Simulation summary

Within r²SCAN, Ta3InN6 (P-31m, trigonal) is found to have a total magnetic moment per atom of 0.00 Bohr magnetons per atom. The (01-11) surface of ordered Ge0.625Si0.375O2 (P3_121, trigonal) was studied in r²SCAN, where its E_surf equals 1.19 J m⁻². V2Sc5MgLiN8 (P3m1, trigonal) was studied in PBEsol, where its computed bandgap energy equals 0.00 eV. TaCu4O4 (P1, triclinic) was studied in r²SCAN (remark: the magnetic order is undecided), where its max. atomic moment equals 0.58 μB, its saturation magnetization equals 0.00 T, its absolute spin polarisation at the Fermi level equals 2 % and its energy of the lowest non-ferromagnetic order relative to the ferromagnetic state equals -26 meV per magnetic atom. Y6B (R-3, rhombohedral) (spin-unpolarized) was studied in r²SCAN, where its ρ equals 4.19 g/cm^3, its atomization energy per atom equals 4.37 eV per atom and its N(E_F) equals 1.704 per eV per atom. Within r²SCAN, Al2Ru3MnZr6O2 (R-3m, rhombohedral) is found to have a shear elastic modulus of 92 GPa and a tensile modulus of 233 GPa. Ni2SiTe4 (Pm, monoclinic) was studied in r2SCAN+rVV10, where its total magnetic moment per atom equals 0.00 Bohr magnetons per atom. Within r2SCAN+rVV10, the (021) surface of Bi3Co (P2_1/c, monoclinic) is found to have an E_surf of 0.37 J m⁻².